Simulation summary

According to r2SCAN, a PdPtCoV(100) slab (I-4m2) (3.7 Å film) (remark: doubtful) has a work function of 4.9 eV.
At the r2SCAN level, a ZnScMg<sub>2</sub>(100) slab (I4/mmm) (11.3 Å film) shows a work function of 3.7 eV.
At the PBEsol level, a GaHf<sub>2</sub>N(10-10) slab (P6<sub>3</sub>/mmc) (13.8 Å film) shows a work function of 4.0 eV.
At the PBEsol level, a Ga<sub>3</sub>MnLa<sub>3</sub>Ge<sub>2</sub>(10-10) slab (P-62m) (12.4 Å film) (remark: not the ground state) shows a work function of 2.8 eV.
At the HSE06 level, a Bi<sub>2</sub>AuSr(100) slab (P4/nmm) (4.7 Å film) shows a work function of 3.8 eV.
At the PBEsol level, an Al<sub>8</sub>Mo<sub>2</sub>Nb(100) slab (C2/m) (4.5 Å film) shows a work function of 4.1 eV.
At the r2SCAN level, a Ni<sub>4</sub>Pd<sub>3</sub>(11-20) slab (R3m) (6.6 Å film) shows a work function of 4.5 eV.
According to r2SCAN, the (100) surface of Y2ScGe2 (P4/mbm) (14.5 Å film) has a work function of 3.1 eV.
According to HSE03, a nanosheet of Mo<sub>2</sub>Ti<sub>2</sub>NbS<sub>10</sub> (Cm) (1 layer) has a work function of 6.2 eV.
At the r2SCAN level, a rock-salt ThC(001) slab (Fm-3m) (13.2 Å film) shows a work function of 2.8 eV.
According to HSE06, Y6MnAs2 (10-10) (P-62m) (6.7 Å thick layer) has a work function of 3.0 eV.
At the HSE06 level, a CoTiSi<sub>4</sub>(11-20) slab (R-3m) (3.6 Å film) shows a work function of 4.6 eV.
At the PBEsol level, an Al<sub>6</sub>CuRu<sub>2</sub>(100) slab (C2/m) (16.7 Å film) shows a work function of 4.0 eV.
According to HSE06, the (10-10) surface of La2Pd6Al (P-3m1) (14.9 Å film) has a work function of 3.2 eV.
According to PBEsol, a GaCoY(10-10) slab (P-62m) (6.0 Å film) has a work function of 3.3 eV.
At the PBEsol level, the (111) surface of Ba6Sr2Pd (Fm-3m) (21.6 Å film) shows a work function of 2.4 eV.
According to HSEsol, the (11-20) surface of Sc2SbS (R3m) (3.7 Å film) has a work function of 3.9 eV.
At the HSE12s level, a PtMo<sub>2</sub>C(10-10) slab (P-3m1) (10.0 Å film) shows a work function of 4.2 eV.
At the HSE06 level, a (10-11)-oriented slab of Mo<sub>2</sub>W<sub>3</sub>Ta<sub>2</sub> (about 11 Å thick (on the ordered crystal's own axes), with Nb for the outermost Ta) shows a work function of 3.8 eV.
At the HSE06 level, an Al<sub>2</sub>FeMn(110) slab (Cmcm) (4.1 Å film) (remark: doubtful) shows a work function of 4.3 eV.
At the PBEsol level, a MnNb<sub>5</sub>(110) slab (P4/mmm) (9.0 Å film) shows a work function of 4.5 eV.
At the HSE06 level, a WTa<sub>2</sub>Zr<sub>2</sub>C<sub>5</sub>(100) slab (C2/m) (18.4 Å film) shows a work function of 4.2 eV.
According to r2SCAN, a SnZr<sub>3</sub>(001) slab (Cmcm) (5.1 Å film) has a work function of 4.0 eV.
According to HISS, the (001) surface of Hf6MnZn5 (Immm) (13.7 Å film) has a work function of 4.5 eV.